{"formula": "FeTiSi₂", "sg": "Fm-3m, no. 225", "xc": "r²SCAN", "magnetic moment per atom [μB per atom]": 0.64}
{"formula": "TiHfP", "sg": "P-62m, no. 189", "case": "under uniaxial strain of +1% in the [11-20] direction, other dimensions fixed", "xc": "GGA-PBEsol", "density of states N(E) averaged over approximately EF ± 0.2 eV [states/eV per atom]": 0.894, "energy difference ΔE with respect to the unstrained lattice [meV atom⁻¹]": 1.268, "uniaxial stress (tension positive) [GPa]": 2.915}
{"formula": "Sc₅SeP₄", "sg": "R-3m, no. 166", "xc": "GGA-PBEsol", "density of states N(E) averaged over approximately EF ± 0.2 eV [states/eV per atom]": 0.214}
{"formula": "Ni₇CoB₄", "sg": "Amm2, no. 38", "case": "under uniaxial strain of -1% in the [001] direction", "xc": "GGA-PBEsol", "volume per atom [Å3/atom]": 8.4}
{"formula": "Fe3GeO4", "sg": "I-42m", "case": "at 6 GPa", "xc": "OFR2", "remark": "not the ground state", "magnetic moment per atom [μB per atom]": 1.50}
{"formula": "Pt₅Ir₄", "sg": "I4/mmm, no. 139", "xc": "LDA", "density of states N(E) averaged over approximately EF ± 0.2 eV [states/eV per atom]": 1.408}
{"formula": "In₂LaCsCl₆", "sg": "R3, no. 146", "xc": "AM05", "directionally averaged hole effective mass (harmonic mean) [mₑ]": 1.432}
{"formula": "Al₄Ga₂P₅As", "sg": "P3m1, no. 156", "case": "(0001) biaxial strain, ε = -1.5%", "xc": "HSE", "volume per atom [Å3/atom]": 20.3}
{"formula": "Ag3SO4F", "sg": "P-43m", "case": "-1.2% biaxial strain in the (001) plane", "xc": "r²SCAN", "volume per atom [Å3/atom]": 13.7}
{"formula": "Al₂In₄P₅As", "sg": "P3m1, no. 156", "case": "(0001) biaxial strain, ε = -0.8%", "xc": "r²SCAN", "directionally averaged hole effective mass (harmonic mean) [mₑ]": 0.273, "energy difference ΔE with respect to the unstrained lattice [meV atom⁻¹]": 1.553, "avg. in-plane stress (+ = tension) [GPa]": -1.271}
{"formula": "Pd₂MgO₃", "sg": "C2/m, no. 12", "xc": "PET-OMat-S (machine-learned potential)", "remark": "without LO-TO splitting", "top zone-centre optical mode [1/cm]": 505}
{"formula": "Pd₄AuLu", "sg": "F-43m, no. 216", "xc": "r²SCAN", "lowest optical phonon frequency at Γ (imaginary shown as negative) [1/cm]": 44.57}
{"formula": "Zr₂Ba₂O₅", "sg": "P4/mmm, no. 123", "xc": "SevenNet-0 (machine-learned potential)", "formation energy [eV per atom]": -2.91}
{"formula": "Zn₄Hg₂SeTe₅", "sg": "P3m1, no. 156", "xc": "GGA-PBEsol", "remark": "doubtful", "c [Å]": 21.39}
{"formula": "SnSr₃S", "sg": "Pm-3m, no. 221", "xc": "PET-OMat-S (machine-learned potential)", "Voigt–Reuss–Hill shear modulus [GPa]": 19.60, "E_Hill [GPa]": 47.78, "single-crystal elastic constant C11 [GPa]": 74.34, "single-crystal elastic constant C12 [GPa]": 5.29, "single-crystal elastic constant C44 [GPa]": 13.17, "Voigt-Reuss-Hill Poisson ratio ν_VRH": 0.219}
{"formula": "HfMnAu6", "sg": "C2/m", "case": "+3.6% uniaxial strain along [010]", "xc": "OFR2", "magnetic moment per atom [μB per atom]": 0.54}
{"formula": "Sc₄SiGeS₂", "sg": "Cmmm, no. 65", "xc": "r²SCAN", "volume per atom [Å3/atom]": 19.3}
{"formula": "NiIr₂", "sg": "P-3m1, no. 164", "xc": "MACE-MPA-0 (machine-learned potential)", "volume per atom [Å3/atom]": 13.5}
{"formula": "Ga₂CuPSe₂", "sg": "I-4m2, no. 119", "xc": "GGA-PBEsol", "volume per atom [Å3/atom]": 21.0}
{"formula": "Ti3TaC3", "sg": "Cmcm", "xc": "BLYP", "calculated band gap Eg [eV]": 0.00}
{"formula": "V₂Zn₃O₈", "sg": "R-3m, no. 166", "case": "(0001) biaxial strain, ε = -2%", "xc": "GGA-PBEsol", "energy difference ΔE with respect to the unstrained lattice [meV atom⁻¹]": 6.601, "avg. in-plane stress (+ = tension) [GPa]": -4.419}
{"formula": "Ru₂As₃N", "sg": "Pm, no. 6", "xc": "MVS", "optical reflectivity at a wavelength of 589 nm [%]": 45.64, "n(589 nm)": 4.636, "k (589 nm)": 1.533, "n(193 nm)": 1.911, "k (193 nm)": 2.591}
{"formula": "Zn2SeTe", "sg": "R3m", "xc": "B1WC", "calculated smallest direct gap [eV]": 1.493, "experiment": "ZnSe0.5Te0.5 (alloy, F-43m): band gap = 2.3 eV"}
{"formula": "Hg₃MgSe₂Te₂", "sg": "Cmmm, no. 65", "xc": "GGA-PBEsol", "remark": "without LO-TO splitting", "top zone-centre optical mode [1/cm]": 218}